bare Pt(111) slab, one impact of a neutral 6.8 eV Xe atom, incident at 45° from the normal, on a line that passes 1.37 Å from Pt at the top and 0.74 Å from Pt at the top, slab at 0 K, depths below the host's highest atom, negative above it; r²SCAN molecular dynamics (remark: one trajectory, not a mean); distance from the projectile to its nearest atom (at 1.3 fs) 4.45 Å; distance from the projectile to its nearest atom (at 24 fs) 4.00 Å; distance from the projectile to its nearest atom (at 44.4 fs) 3.67 Å; distance from the projectile to its nearest atom (at 64.9 fs) 3.21 Å; distance from the projectile to its nearest atom (at 85.6 fs) 2.64 Å; distance from the projectile to its nearest atom (at 107.9 fs) 2.20 Å
bare W(100) slab, one impact of a neutral 8 eV He atom, incident along the normal, on a line that passes 1.45 Å from W at the top and 1.35 Å from W 1.5 Å below the top, slab at 0 K, depths below the host's highest atom, negative above it; r²SCAN molecular dynamics (remark: one trajectory, not a mean); distance from the projectile to its nearest atom (at 0.7 fs) 3.49 Å; distance from the projectile to its nearest atom (at 4 fs) 2.91 Å; distance from the projectile to its nearest atom (at 7.3 fs) 2.37 Å; distance from the projectile to its nearest atom (at 10.8 fs) 1.90 Å; distance from the projectile to its nearest atom (at 14.5 fs) 1.58 Å; distance from the projectile to its nearest atom (at 15.3 fs) 1.56 Å
bare Si(100)-p(2×2) surface with asymmetric dimers, one impact of a neutral 5 eV Cl atom, incident along the normal, on a line that passes 1.79 Å from Si at the top and 0.84 Å from Si 1.4 Å below the top, slab at 0 K, depths below the host's highest atom, negative above it; r²SCAN molecular dynamics (remark: one trajectory, not a mean); distance from the projectile to its nearest atom (at 1.3 fs) 3.78 Å; distance from the projectile to its nearest atom (at 12.4 fs) 3.22 Å; distance from the projectile to its nearest atom (at 22.9 fs) 2.68 Å; distance from the projectile to its nearest atom (at 32.8 fs) 2.14 Å; distance from the projectile to its nearest atom (at 43.2 fs) 1.76 Å; distance from the projectile to its nearest atom (at 45 fs) 1.76 Å
free sheet of graphene, one impact of a neutral 35 eV Ar atom, incident along the normal, on a line that passes 1.10 Å from C at the top and 1.11 Å from C at the top, slab at 0 K, depths below the host's highest atom, negative above it; r²SCAN molecular dynamics (remark: one trajectory, not a mean); distance from the projectile to its nearest atom (at 62.1 fs) 3.21 Å; distance from the projectile to its nearest atom (at 86.9 fs) 3.19 Å; distance from the projectile to its nearest atom (at 110.3 fs) 3.57 Å